First-principles data

Q: What does r²SCAN give for Ti3Eu4O10 (I4/mmm) (remark: the magnetic order is undecided)?
A: The net spin moment is 1.64 μB/atom.

Q: What does r²SCAN give for PtRhYSi (Cmcm)?
A: The ħω_p (minimum over directions) is 3.35 eV, the free-carrier plasma frequency along the direction where it is highest is 3.96 eV, the root mean square Fermi velocity is 5.65 10⁵ m/s, the resistivity–MFP product is 20.3 10⁻¹⁶ Ω m², the resistivity times electron mean free path along the axis where the product is smallest is 17.6 10⁻¹⁶ Ω m² and the ρλ figure of merit along the least favorable axis is 27.8 10⁻¹⁶ Ω m².

Q: What does GGA-PBE give for Fe4PrB4 (P42/n) (remark: 4f moments left out)?
A: The net spin moment is 0.07 μB/atom.

Q: What does r2SCAN+rVV10 give for TcRbF5 (C2/c)?
A: The largest local moment is 1.66 μB, the μ_0M_s is 0.00 T and the min(E_non-FM) − E_FM is -12.6 meV per magnetic atom.

Q: What does r²SCAN give for TlMg2 (Cmcm)?
A: The ΔH_f is -0.05 eV per atom.

Q: What does HSE give for La4PI5 (C2/m)?
A: The HSE06 band gap is 0.00 eV.

Q: What does GGA-PBE give for Ir2HoSi (I41/amd)?
A: The ΔH_f is -1.01 eV per atom.

Task: estimate the r2SCAN+rVV10 result for Np3LiSb5 (P63/mcm) (remark: the magnetic order is undecided).
Answer: net spin moment 0.39 μB/atom